Calculated properties

At the DFT (PBEsol) level, a film, in (100) orientation, of beryllium zinc telluride BeZn2Te3 (thickness ≈ 8 Å, indexed as {110} in the underlying cubic cell) shows an electron affinity of 3.30 eV.
At the hybrid DFT (HSE06) level, the (11-20) surface of V3AgS6 (R-3) (5.5 Å film) (remark: doubtful) shows an electron affinity of 5.31 eV.
According to MS2, a P dopant on a Se site (site 3 of 4) in a sheet of vanadium platinum selenide VPtSe4 (12.5% P-doped) has an electron affinity of 4.79 eV.
At the DFT (PBEsol) level, a N dopant on an O site in a sheet of H2P2ZrO6 (1 out of 18) (remark: doubtful) shows an electron affinity of 5.41 eV.
At the vdW-DF level, the (11-20) surface of MgO (P63mc) (6.5 Å film) shows an electron affinity of 2.41 eV. In experiments on MgO (Fm-3m), the electron affinity is 1 eV.
At the DFT (r2SCAN) level, a (10-10)-oriented surface of magnesium nitride Mg3N2 (P63/mmc) (6.0 Å thick film) shows an electron affinity of 2.67 eV.
According to DFT-LDA, a (010)-oriented surface of lead tin sulfide Pb2SnS3 (Pmmn) (12.4 Å thick film) has an electron affinity of 3.53 eV.
At the HSE12 level, CrSbS3(001) surface (Pnma) (12.5 Å thick film) shows an electron affinity of 4.01 eV.